Calculated properties

According to DFT-PBEsol, Mg4H5F3 (space group Imm2) has a K_0 of 66 GPa.
According to DFT-PBEsol, LaTe (space group P63/mmc) has a phonon-limited basal-plane resistivity at 300 K of 54.45 micro-ohm cm, a phonon-limited electrical resistivity ρ_c at 300 K of 29.17 micro-ohm cm, a λ_e-ph of 0.294 and an electronic mean free path at T = 300 K of 6.203 nm. In experiments on LaTe (NaCl type, Fm-3m), the resistivity is 50 μΩ cm.